DFT results

HSE06-D3(BJ)//r2SCAN+rVV10 run on amorphous Si3N4, surface groups: 4.3 NH2/nm² + 4.3 NH/nm², pyridine adsorbed, 1.16 nm² supercell (remark: not checked against measurements; one patch of a glass that a learned potential made; the slab has a lower form) finished: molecular adsorption energy (negative if bound) = -0.72 eV
optB88-vdW//r2SCAN+rVV10 run on bare TiN(100), MoOCl4 adsorbed on a full inhibitor layer of ethanol (bound by EtOH → C2H5O* + ½ H2; 6.7 per nm²), less one molecule per cell,, 1.78 nm² cell (remark: not checked against measurements) finished: molecular adsorption energy (negative if bound) = -2.47 eV
ωB97M-V//r2SCAN+rVV10 run on Si(100)-(2×1):H with one H per dimer atom, butanethiol adsorbed, 1.18 nm² supercell (remark: not checked against measurements) finished: molecular adsorption energy (negative if bound) = -0.47 eV
optB88-vdW//r2SCAN+rVV10 run on clean (0001) surface of cobalt, tetrakis(dimethylamido)hafnium adsorbed on a full inhibitor layer of butanethiol (bound by BuSH → C4H9S* + ½ H2; 6.1 per nm²), less one molecule per cell,, 1.47 nm² supercell (remark: not checked against measurements) finished: molecular adsorption energy (negative if bound) = -0.80 eV
rev-vdW-DF2//r2SCAN+rVV10 run on clean (111) surface of copper, tricarbonyl(2,3-dimethylbutadiene)ruthenium adsorbed on a full inhibitor layer of butanethiol (bound by BuSH → C4H9S* + ½ H2; 6.1 per nm²), 1.48 nm² supercell (remark: not checked against measurements) finished: molecular adsorption energy (negative if bound) = -0.38 eV
rev-vdW-DF2//r2SCAN+rVV10 run on amorphous TiO2 surface with an OH density of 4.1 nm⁻², tetrakis(dimethylamido)hafnium adsorbed on a full inhibitor layer of trimethoxy(propyl)silane (bound by Si(nPr)(OMe)3 + H* → SiC5H13O2* + CH4O; 2.0 per nm²), 1.46 nm² supercell (remark: not checked against measurements; one patch of a glass that a learned potential made) finished: molecular adsorption energy (negative if bound) = -0.80 eV
HSE06-D3(BJ)//r2SCAN+rVV10 run on amorphous SiO2 surface with an OH density of 4.1 nm⁻², MoO2Cl2 adsorbed on a full inhibitor layer of hexamethyldisilazane (bound by SiMe3(NHSiMe3) + H* → SiC3H9* + SiC3H11N; 2.8 per nm²), 1.45 nm² supercell (remark: not checked against measurements; one patch of a glass that a learned potential made; the slab has a lower form) finished: molecular adsorption energy (negative if bound) = -0.55 eV
rev-vdW-DF2//r2SCAN+rVV10 run on monoclinic ZrO2(-111), hydroxylated (4.5 bridging OH per nm²), (ethylcyclopentadienyl)(pyrrolyl)ruthenium adsorbed, 1.33 nm² supercell (remark: not checked against measurements) finished: molecular adsorption energy (negative if bound) = -1.43 eV
ωB97M-V//r2SCAN+rVV10 run on amorphous HfO2 surface with an OH density of 6.7 nm⁻², bis(cyclopentadienyl)dimethylhafnium adsorbed on a full inhibitor layer of aniline (bound by aniline + OH* → C6H6N* + H2O; 4.2 per nm²), 1.19 nm² supercell (remark: not checked against measurements; one patch of a glass that a learned potential made) finished: molecular adsorption energy (negative if bound) = -0.80 eV
r2SCAN+rVV10 run on clean (0001) surface of ruthenium, bis(ethylcyclopentadienyl)ruthenium adsorbed on a full inhibitor layer of benzaldehyde (bound by benzaldehyde → C7H5O* + ½ H2; 2.5 per nm²), 1.57 nm² supercell (remark: not checked against measurements) finished: molecular adsorption energy (negative if bound) = -1.03 eV
rev-vdW-DF2//r2SCAN+rVV10 run on bare W(110), bis(cyclopentadienyl)dimethylhafnium adsorbed on a full inhibitor layer of (dimethylamino)trimethylsilane (bound by SiMe3(NMe2) → SiC5H14N* + ½ H2; 2.0 per nm²), 1.48 nm² cell (remark: not checked against measurements) finished: molecular adsorption energy (negative if bound) = -0.57 eV
HSE06-D3(BJ)//r2SCAN+rVV10 run on amorphous MoO3, OH coverage 4.1 nm⁻² (native MoOx model), MoO2Cl2 adsorbed on a full inhibitor layer of 3-hexyne (bound by hexyne + H* → C6H11*; 2.7 per nm²), less one molecule per cell,, 1.46 nm² supercell (remark: not checked against measurements; one patch of a glass that a learned potential made) finished: molecular adsorption energy (negative if bound) = -0.78 eV